First-principles data

Calculations on V₂ReOs (space group Fm3̄m, #225) with r2SCAN yield a shear modulus of 159 GPa and a Young's modulus of 406 GPa. With HSE06+D3, we obtain for Cu₂ZnSiS₄ (space group Pmn2₁, #31) a calculated least direct gap of 2.82 eV, a density of 4.12 g/cm³ and an energy above competing phases of -22 meV/atom. In the lab, it shows a smallest direct gap of 3.48 eV (wurtz-stannite, single crystal, E parallel to c, extrapolated to 0 K, piezoreflectance) and a density of 3.964 g/cm³ (orthorhombic, calculated from X-ray cell).